Calculated properties

PET-OMat-S (machine-learned potential) predicts that Zr2CN in P4/mmm has an enthalpy of mixing ΔH_mix from the Fm-3m end members ZrN and ZrC of -50.65 meV atom⁻¹.

PBE predicts that C1 N3 Zr4 in Pm-3m (remark: doubtful: it includes the strain energy of another functional's geometry) has an enthalpy of mixing ΔH_mix from the Fm-3m end members ZrN and ZrC of -35.59 meV atom⁻¹.